Simulation summary

According to r2SCAN+D4, SbTeBr [Pnma, no. 62] has a formation energy of -0.38 eV/atom.
At the r²SCAN level, YTiGe [P4/nmm] shows a formation energy of -0.81 eV/atom.
At the r²SCAN level, HfOsBe<sub>2</sub> [Amm2, no. 38] shows a formation energy of -0.42 eV/atom.
At the r2SCAN+rVV10 level, Ra<sub>3</sub>SiO [Pnma, no. 62] shows a formation energy of -1.25 eV/atom.
According to r2SCAN+rVV10, Cs<sub>2</sub>ZnH<sub>4</sub> [Pnma, no. 62] has a formation energy of -0.36 eV/atom.
According to r2SCAN+rVV10, ScIn3Cl6 [P21/c] has a formation energy of -1.61 eV/atom.
At the r²SCAN level, K2Si4O9 [P212121] shows a formation energy of -2.81 eV/atom. In experiments on K2Si4O9 (phase not stated), the formation enthalpy is -1035 kcal/mol (298 K, crystalline, from the elements).
According to r2SCAN+rVV10, SiS<sub>4</sub> [I4<sub>1</sub>/amd, no. 141] has a formation energy of -0.28 eV/atom.
At the r²SCAN level, ThIr<sub>3</sub> [Pm-3m, no. 221] shows a formation energy of -0.61 eV/atom.
At the PBEsol level, NaLaRhH<sub>6</sub> [Pmmm, no. 47] shows a formation energy of -0.47 eV/atom.
According to r²SCAN, Li<sub>2</sub>SiF<sub>6</sub> [R3, no. 146] has a formation energy of -3.35 eV/atom. In experiments on Li2SiF6 (P321), the formation enthalpy is -2880 kJ/mol (298.15 K).
At the r²SCAN level, MgTa<sub>4</sub>H<sub>6</sub> [R-3m, no. 166] shows a formation energy of -0.02 eV/atom.